{"compound": "Ni3Ag2In", "space_group": "C2", "system": "at 20 GPa", "method": "GGA-PBEsol", "atomic volume [Å³ per atom]": 12.6}